According to r²SCAN, an O atom (bonded to 3 Ga; 2.78 Å from the defect) at an O vacancy (charge +2; the missing O was bonded to 3 Ga; nearest metals Ga at 1.4 Å, Ga at 2.2 Å, Ga at 2.4 Å, Ga at 3.4 Å and Ga at 3.5 Å) in amorphous indium-gallium oxide (1:5 In:Ga) (remark: not checked against measurements; a learned potential made the glass; the structure isn't a minimum in HSE06; includes a lasting rearrangement of the glass; without the cell's charged background, about 0.2 eV higher per unit of positive charge; with the core hole its sign may differ) has an initial-state contribution to the O 1s binding energy shift from the average over O atoms in the defect-free film of 0.60 eV and an initial-state O 1s core-level binding energy shift relative to the same atom in the defect-free structure of -0.26 eV.

At the r²SCAN level, an O atom (bonded to 1 Ga and 2 Zn; to 2 Ga and 2 Zn without the defect; 1.62 Å from the defect) at interstitial H (charge +1; as a hydroxyl; nearest metals Ga at 2.3 Å, Ga at 2.4 Å, Ga at 2.6 Å, Zn at 2.6 Å and Zn at 3.0 Å) in amorphous gallium-zinc oxide (2:1 Ga:Zn) (remark: not checked against measurements; a learned potential made the glass; without the cell's charged background, about 0.2 eV higher per unit of positive charge; with the core hole its sign may differ) shows an initial-state contribution to the O 1s binding energy shift from the average over O atoms in the defect-free film of 0.21 eV and an initial-state O 1s core-level binding energy shift relative to the same atom in the defect-free structure of 0.39 eV.

At the r²SCAN level, an O atom (bonded to 1 In and 2 Ga; 1.68 Å from the defect) at an O vacancy holding two H (charge +2; as one H on metal and a hydroxyl; the missing O was bonded to 3 In and 1 Ga; nearest metals In at 2.1 Å, In at 2.2 Å, Ga at 2.4 Å, In at 2.4 Å and Ga at 3.7 Å) in amorphous In-Ga-Zn-O (In:Ga:Zn = 3:2:1) (remark: not checked against measurements; a learned potential made the glass; without the cell's charged background, about 0.2 eV higher per unit of positive charge; with the core hole its sign may differ) shows an initial-state contribution to the O 1s binding energy shift from the average over O atoms in the defect-free film of 0.16 eV and an initial-state O 1s core-level binding energy shift relative to the same atom in the defect-free structure of 0.21 eV.

At the r²SCAN level, an O atom (bonded to 1 Ga and 3 Zn; 2.83 Å from the defect) at an O vacancy holding one H (charge +1; as H on metal; the missing O was bonded to 2 Ga and 2 Zn; nearest metals Ga at 1.8 Å, Ga at 2.1 Å, Zn at 2.4 Å, Zn at 2.4 Å and Zn at 3.5 Å) in amorphous gallium-zinc oxide (1:1 Ga:Zn) (remark: not checked against measurements; a learned potential made the glass; without the cell's charged background, about 0.2 eV higher per unit of positive charge; with the core hole its sign may differ) shows an initial-state contribution to the O 1s binding energy shift from the average over O atoms in the defect-free film of 0.33 eV and an initial-state O 1s core-level binding energy shift relative to the same atom in the defect-free structure of -0.05 eV.

At the r²SCAN level, an O atom (bonded to 2 In and 1 Ga; 3.34 Å from the defect) at an O vacancy holding one H (charge +1; as H on metal; the missing O was bonded to 1 In and 2 Ga; nearest metals Ga at 1.8 Å, Ga at 1.9 Å, In at 2.4 Å, Ga at 3.2 Å and Ga at 3.5 Å) in amorphous In-Ga-Zn-O (In:Ga:Zn = 1:4:1) (remark: not checked against measurements; a learned potential made the glass; without the cell's charged background, about 0.2 eV higher per unit of positive charge; with the core hole its sign may differ) shows an initial-state contribution to the O 1s binding energy shift from the average over O atoms in the defect-free film of -0.15 eV and an initial-state O 1s core-level binding energy shift relative to the same atom in the defect-free structure of -0.02 eV.

At the r²SCAN level, an O atom (bonded to 2 Ga and 2 Zn; 3.76 Å from the defect) at interstitial H (charge +1; as a hydroxyl; nearest metals Ga at 2.2 Å, Zn at 2.4 Å, Zn at 2.4 Å, Zn at 2.5 Å and In at 2.7 Å) in amorphous InGaZnO4 (cooled at 3 K/ps) (remark: not checked against measurements; a learned potential made the glass; without the cell's charged background, about 0.2 eV higher per unit of positive charge; with the core hole its sign may differ) shows an initial-state contribution to the O 1s binding energy shift from the average over O atoms in the defect-free film of 0.49 eV and an initial-state O 1s core-level binding energy shift relative to the same atom in the defect-free structure of 0.46 eV.

At the r²SCAN level, an O atom (bonded to 1 In and 2 Ga; 3.09 Å from the defect) at interstitial H (charge -1; as a hydroxyl; nearest metals Ga at 2.4 Å, Ga at 2.5 Å, Ga at 2.8 Å, In at 2.9 Å and In at 3.2 Å) in amorphous In-Ga oxide (In:Ga = 1:2) (remark: not checked against measurements; a learned potential made the glass; metals trap two of the electrons, and in HSE06 such forms are almost never as stable as charge +1; includes a lasting rearrangement of the glass; without the cell's charged background, about 0.2 eV higher per unit of positive charge; with the core hole its sign may differ) shows an initial-state contribution to the O 1s binding energy shift from the average over O atoms in the defect-free film of -0.30 eV and an initial-state O 1s core-level binding energy shift relative to the same atom in the defect-free structure of -0.18 eV.

At the r²SCAN level, an O atom (bonded to 4 Zn; 3.21 Å from the defect) at interstitial H (charge +1; as a hydroxyl; nearest metals Zn at 2.3 Å, Zn at 2.5 Å, Zn at 2.5 Å, In at 2.6 Å and Zn at 2.7 Å) in amorphous indium-zinc oxide (1:2 In:Zn) (remark: not checked against measurements; a learned potential made the glass; without the cell's charged background, about 0.2 eV higher per unit of positive charge; with the core hole its sign may differ) shows an initial-state contribution to the O 1s binding energy shift from the average over O atoms in the defect-free film of 0.18 eV and an initial-state O 1s core-level binding energy shift relative to the same atom in the defect-free structure of 0.17 eV.